## antipolar Pbca-ZrO₂ with 3.12% of the host cations replaced by zinc and 1.56% of the oxygen sites left vacant to compensate, εxx = εyy = +2% referred to the polar phase's (111) plane, this phase's own lowest-energy orientation, one SQS realization, Zr₃₁ZnO₆₃
HSE06 on r2SCAN+rVV10 geometries results
remark: not checked against measurements
energy relative to the polar o-phase (Pca2_1) film: 13.1 meV per formula unit